First-principles data

Task: estimate the PBEsol ΔSCF on r2SCAN+rVV10 geometries result for a surface Cu atom (bonded to 7 Cu, and to C and Al of the adsorbate; 0.1 Å above the adsorbate-free surface's top heavy atom; one of 2 alike) beside the adsorbed product of the step AlMe3 → AlMe2* + Me* on bare Cu(110) (coverage 0.93 per nm²) (remark: its lab check passed, but had no case like this; the product may have lower forms).
Answer: Cu 2p3/2 core-level binding energy relative to E_F (calibrated against one experimental peak) 932.75 eV and binding energy offset of the copper 2p3/2 photoemission peak from the substrate's own peak -0.06 eV